When the (010) facet of PbSnS2 in Amm2, no. 38 (8.1 Å film) is calculated with r2SCAN meta-GGA (remark: doubtful), the calculated minimum direct band gap is 1.543 eV. We ran GGA-PBE on the (111) facet of alpha-Ge (13.3 Å film, hydrogen-capped) and found that its calculated minimum direct band gap is 0.261 eV.